Simulation summary

Q: What does DD-r2SCAN give for a magnesium-on-silicon substitution in quartz (silicon(IV) oxide) (P3_221) (total magnetic moment 1 μB for q = -1 and 0 μB for q = -2) (remark: such values missed their lab check)?
A: The vertical emission energy for radiative electron capture at charge state -1 is 4.00 eV, the vertical photoionization energy for electron emission from charge state -2 is 7.23 eV, the vertical emission energy for radiative capture of a hole by the defect in charge state -2 is 3.35 eV and the vertical photoionisation energy for hole release from charge state -1 is 6.58 eV.

Task: estimate the DD-r2SCAN result for an oxygen interstitial in monoclinic hafnium(IV) oxide (P2_1/c) (total magnetic moment 1 μB for q = +1 and 0 μB for q = 0) (remark: such values missed their lab check).
Answer: vertical emission energy for radiative electron capture at charge state +1 3.39 eV

Task: estimate the HISS result for a platinum interstitial in beta-trisilicon tetranitride (P6_3/m) (total magnetic moment 1 μB for q = -1 and 0 μB for q = -2) (remark: one charge is never the lowest (negative U); such values missed their lab check).
Answer: vertical emission energy for radiative electron capture at charge state -1 0.86 eV, vertical photoionization energy for electron emission from charge state -2 2.80 eV, vertical emission energy for radiative capture of a hole by the defect in charge state -2 3.83 eV and vertical photoionisation energy for hole release from charge state -1 5.76 eV

Q: What does HSE06 give for C on Ge's site next to a vacancy of Ge in diamond-cubic Ge (Fd-3m) (net spin 2 μB at charge -2 and 1 μB at charge -3) (remark: the spin is unsure; less sure for a partly filled level; depends on the cell's size; such energies were too low in their lab check)?
A: The vertical emission energy for radiative electron capture at charge state -2 is 0.11 eV, the vertical photoionization energy for electron emission from charge state -3 is 0.23 eV, the vertical emission energy for radiative capture of a hole by the defect in charge state -3 is 0.56 eV and the vertical photoionisation energy for hole release from charge state -2 is 0.68 eV.

Q: What does HSE06 give for a complex of a boron-on-germanium substitution and a silicon vacancy in zinc-blende SiGe (alloy with ordered site occupancy, spin-only moment 2 μ_B at charge state -1, 1 μ_B at charge state -2) (remark: the spin is unsure; the pair isn't bound at some charges; such energies were too low in their lab check)?
A: The vertical emission energy for radiative electron capture at charge state -1 is 0.07 eV, the vertical photoionization energy for electron emission from charge state -2 is 0.40 eV, the vertical emission energy for radiative capture of a hole by the defect in charge state -2 is 0.70 eV and the vertical photoionisation energy for hole release from charge state -1 is 1.02 eV.

Task: estimate the r²SCAN result for a cobalt-on-gallium substitution in GaN (gallium mononitride) (total magnetic moment 5 μB for q = +1 and 4 μB for q = 0) (remark: such energies were too low in their lab check).
Answer: vertical emission energy for radiative electron capture at charge state +1 1.87 eV and vertical photoionisation energy for hole release from charge state +1 0.50 eV

Task: estimate the HSE06 result for a complex of a substitutional arsenic atom and a substitutional selenium atom in Si (elemental silicon) (total magnetic moment 0 μB for q = +1 and 1 μB for q = 0) (remark: such energies were too low in their lab check).
Answer: vertical emission energy for radiative electron capture at charge state +1 0.10 eV, vertical photoionization energy for electron emission from charge state 0 0.17 eV, vertical emission energy for radiative capture of a hole by the defect in charge state 0 0.97 eV and vertical photoionisation energy for hole release from charge state +1 1.04 eV

Task: estimate the HSE06 result for a vacancy of O next to a vacancy of Zn in InGaZnO4 (P2/m) (with its cations ordered, on the O site with 2 Ga + 2 Zn neighbours at a mean 1.99 Å, net spin 1 μB at charge +1 and 0 μB at charge 0) (remark: one charge is never the lowest (negative U); such energies were too low in their lab check).
Answer: vertical emission energy for radiative electron capture at charge state +1 1.37 eV and vertical photoionisation energy for hole release from charge state +1 1.65 eV

Q: What does r²SCAN give for an iridium interstitial in 4H-carborundum (M_tot = 1 μ_B at q = +2, M_tot = 0 μ_B at q = +1, metastable state at q = +2) (remark: one charge is never the lowest (negative U); such energies were too low in their lab check)?
A: The vertical emission energy for radiative electron capture at charge state +2 is 2.20 eV and the vertical photoionisation energy for hole release from charge state +2 is 0.41 eV.

Q: What does DD-r2SCAN give for an osmium-on-zirconium substitution in monoclinic zirconium(IV) oxide (P2_1/c) (total magnetic moment 2 μB for q = 0 and 1 μB for q = -1) (remark: such values missed their lab check)?
A: The vertical emission energy for radiative electron capture at charge state 0 is 1.20 eV and the vertical photoionization energy for electron emission from charge state -1 is 2.96 eV.

Task: estimate the r²SCAN result for a gold interstitial in α-aluminum(III) oxide (R-3c) (M_tot = 0 μ_B at q = +1, M_tot = 1 μ_B at q = 0, metastable state at q = +1) (remark: one charge is never the lowest (negative U); such energies were too low in their lab check).
Answer: vertical emission energy for radiative electron capture at charge state +1 1.13 eV, vertical photoionization energy for electron emission from charge state 0 3.84 eV, vertical emission energy for radiative capture of a hole by the defect in charge state 0 3.31 eV and vertical photoionisation energy for hole release from charge state +1 6.02 eV

Q: What does HISS give for P on O's site in bixbyite In2O3 (Ia-3) (net spin 1 μB at charge +2 and 0 μB at charge +1) (remark: it has rearranged away from the named sites; one charge is never the lowest (negative U); such values missed their lab check)?
A: The vertical emission energy for radiative electron capture at charge state +2 is 0.54 eV and the vertical photoionization energy for electron emission from charge state +1 is 2.44 eV.

Task: estimate the r²SCAN result for a substitutional copper atom in C (carbon) (Fd-3m) (total magnetic moment 2 μB for q = +1 and 3 μB for q = 0) (remark: the spin is unsure; such energies were too low in their lab check).
Answer: vertical emission energy for radiative electron capture at charge state +1 3.68 eV, vertical photoionization energy for electron emission from charge state 0 3.95 eV, vertical emission energy for radiative capture of a hole by the defect in charge state 0 0.41 eV and vertical photoionisation energy for hole release from charge state +1 0.68 eV